Simulation summary

At the MACE-MPA-0 (machine-learned potential) level, Rb2AsCl5 [I4mm] shows a shear modulus (Hill average) of 5.92 GPa, a Young's modulus (Hill average) of 14.94 GPa, an elastic constant C11 of 19.02 GPa, an elastic constant C12 of 6.58 GPa, an elastic constant C13 of 6.34 GPa and an elastic constant C33 of 17.52 GPa.
According to DFT-HSE06, CsAgOsO4 [I-4] (fixed CsNaOsO4 cell) has a calculated smallest direct gap of 2.011 eV.